{"compound": "Cd2ZnTe3", "space_group": "Cm", "system": "[001] axis strained uniaxially by +1%", "method": "mBJ", "me* [m₀]": 0.15}
{"compound": "beta-Sn3N4", "space_group": "P63/m", "method": "mBJ", "me* [m₀]": 0.16}
{"compound": "ordered MoSe1.25Te0.75", "space_group": "P3m1", "method": "PBE+D3(BJ)", "remark": "doubtful", "me* [m₀]": 0.75}
{"compound": "ordered Na0.5Li0.5S", "space_group": "P3m1", "method": "rSCAN", "me* [m₀]": 0.54}
{"compound": "GaB2N2P", "space_group": "Cm", "method": "PW91", "me* [m₀]": 0.72}
{"compound": "Cd4Mn2S3Se3", "space_group": "P3m1", "method": "DFT-r2SCAN", "me* [m₀]": 0.12}
{"compound": "α-aluminium fluoride", "system": "at p = 8 GPa", "method": "WC", "me* [m₀]": 0.54}
{"compound": "Mg2Zn2S3Se", "space_group": "Amm2", "system": "biaxially strained by +2% in the (100) plane", "method": "GLLB-SC", "me* [m₀]": 0.23}
{"compound": "Sc2GaN3", "space_group": "P-3m1", "system": "biaxially strained by +1.2% in the (0001) plane", "method": "DFT-r2SCAN", "me* [m₀]": 0.43}
{"compound": "ScPdSb", "space_group": "F-43m", "system": "in the ScNiSb lattice", "method": "DFT-PBE", "me* [m₀]": 0.79}
{"compound": "ordered Ti1.5Hf1.5N4", "space_group": "Imm2", "method": "DFT-r2SCAN", "me* [m₀]": 0.40}
{"compound": "LaAlTa2O8", "space_group": "C2", "system": "biaxially strained by -1% in the (100) plane", "method": "DFT-r2SCAN", "me* [m₀]": 0.89}
{"compound": "BST50", "space_group": "I4mm", "system": "biaxially strained by -2.4% in the (001) plane", "method": "GLLB-SC", "remark": "doubtful", "me* [m₀]": 0.79}
{"compound": "SrLa2TiO6", "space_group": "R32", "method": "DFT-PBEsol", "me* [m₀]": 0.97}
{"compound": "cubic lead hafnate", "space_group": "Pm-3m", "method": "DFT (LDA)", "me* [m₀]": 0.27}
{"compound": "KLiNb2O6", "space_group": "R3m", "system": "biaxially strained by -0.8% in the (0001) plane", "method": "DFT-r2SCAN", "me* [m₀]": 1.98}
{"compound": "WMoO6", "space_group": "P4/n", "method": "DFT-PBEsol", "remark": "doubtful", "me* [m₀]": 0.24}
{"compound": "Cs2S3", "space_group": "Cmc21", "method": "DFT-PBE", "me* [m₀]": 0.71}
{"compound": "wurtzite aluminum nitride", "system": "[11-20] axis strained uniaxially by -1.5%", "method": "revPBE+D3", "me* [m₀]": 0.31}
{"compound": "Sn3GeSi2N8", "space_group": "Pm", "system": "biaxially strained by +1.5% in the (001) plane", "method": "DFT-PBEsol", "me* [m₀]": 0.24}
{"compound": "ordered Sn0.5Si0.5O2", "space_group": "P2_1", "method": "DFT-PBE", "me* [m₀]": 0.62}
{"compound": "InNbC2", "space_group": "P63mc", "method": "DFT-PBE", "me* [m₀]": 0.47}
{"compound": "In4Ga3BN8", "space_group": "Pm", "method": "DFT (LDA)", "me* [m₀]": 0.07}
{"compound": "SrGeMoO6", "space_group": "P312", "method": "DFT-r2SCAN", "me* [m₀]": 0.86}
{"compound": "magnesium orthosilicate", "space_group": "P-3m1", "system": "[0001] axis strained uniaxially by -1%", "method": "DFT (LDA)", "me* [m₀]": 0.42}
{"compound": "LiFeC2O6", "space_group": "R32", "method": "DFT-PBE", "remark": "doubtful", "me* [m₀]": 5.76}
{"compound": "LaYNb2O8", "space_group": "P2", "system": "(100) plane strained biaxially by +1.5%, remaining dimensions unchanged", "method": "DFT-PBEsol", "me* [m₀]": 1.86}
{"compound": "Hf2ZrMoO8", "space_group": "Amm2", "method": "TPSS", "me* [m₀]": 1.15}
{"compound": "Mg5Zn2O7", "space_group": "C2/m", "system": "biaxially strained by +1.5% in the (100) plane", "method": "DFT-PBE", "me* [m₀]": 0.29}
{"compound": "ScInN2", "space_group": "Pna21", "method": "DFT (LDA)", "me* [m₀]": 0.50}
{"compound": "ordered In0.4Al0.6P", "space_group": "Imm2", "method": "DFT-PBE", "me* [m₀]": 0.34}
{"compound": "GeTi3O8", "space_group": "P312", "method": "GFN1-xTB (tight binding)", "me* [m₀]": 2.30}